Simulation summary

crystal  method  remark  segregation energy from its most stable site in bulk Ru (negative if bound) [eV]
Sb diffusion along the [1-210] symmetric tilt boundary with a (10-11) boundary plane in hcp Ru  RPBE  the same calculation in r2SCAN missed its lab check  -0.29